First-principles data

Formula, Space group, Case, Functional, Result
indium gallium nitride InGaN2, P3m1, -, DFT (r2SCAN), energy of formation -0.29 eV/atom
Ca3YRu4Ge2Si2, P4mm, -, DFT (r2SCAN), volume 20.1 Å³/atom
Ca4Al6O12S, I-43m, -, DFT (r2SCAN), volume 16.0 Å³/atom
Sc6SeO12, R-3, -, "the study of doping limits (r2SCAN, against HSE06's band edges)", n-type doping limit below the conduction-band bottom 1.75 eV; p-type doping limit above the valence-band top 0.96 eV
titanium tungsten nitride Ti9W11N20, Pm, -, DFT (r2SCAN), energy of formation -1.10 eV/atom
thallium vanadium oxide Tl4V2O7, P-3m1, (0001)-oriented surface, DFT (r2SCAN), surface energy 0.21 J/m2
Gd3LuMgSi3O13, P63, -, hybrid DFT (HSE06), volume 12.0 Å³/atom
AgWO4, P-1, -, DFT (r2SCAN), energy of formation -1.57 eV/atom
praseodymium nickel antimonide PrNi2Sb2, P4/nmm, -, DFT (r2SCAN), density 8.36 g/cm³; energy above competing phases -7 meV/atom; states at Fermi level 0.41 per eV per atom
terbium chromium silicide TbCrSi, Pnma, (102)-oriented surface, DFT (r2SCAN), surface energy 1.51 J/m2
Mg-Ir-Al compound MgIr2Al, P4/mmm, (110)-oriented surface, DFT (r2SCAN), surface energy 2.32 J/m2
W-Ru compound WRu7, P-6m2, -, DFT (r2SCAN), energy of formation -0.04 eV/atom
BeSiAs2, Pmc21, (010) surface, DFT (r2SCAN), ionization energy 5.15 eV
CsBe11Hf12VTe12, Cm, -, r2SCAN+rVV10, energy of formation -0.59 eV/atom
Heusler ScAg2In, -, -, DFT (r2SCAN), calculated band gap 0.00 eV
barium tin ruthenium oxide Ba3Sn2RuO9, P4/mmm, -, DFT (r2SCAN), shear modulus 100 GPa; Young's modulus 249 GPa